## NaCo2In9 in P6/mmm, No. 191
r2SCAN+rVV10 results
relative area of the {0001} form in the equilibrium morphology: 0.2 %

## UV2O6 in P-31m, No. 162
r2SCAN results
relative area of the {0001} form in the equilibrium morphology: 0.0 %

## Sc4InN3 in P63/mmc, No. 194
r2SCAN results
relative area of the {0001} form in the equilibrium morphology: 15.9 %

## β-Nb2C in P-31m, No. 162
r2SCAN results
relative area of the {0001} form in the equilibrium morphology: 3.4 %

## Y3GaN2 in P63/mmc, No. 194
r2SCAN results
relative area of the {0001} form in the equilibrium morphology: 2.3 %

## PbSn2Te3 in P-3m1, No. 164
r2SCAN+rVV10 results
relative area of the {0001} form in the equilibrium morphology: 0.9 %

## LaZn5 in P6/mmm, No. 191
r2SCAN+rVV10 results
relative area of the {0001} form in the equilibrium morphology: 7.2 %

## ThRh2In in P63/mmc, No. 194
r2SCAN results
relative area of the {0001} form in the equilibrium morphology: 0.2 %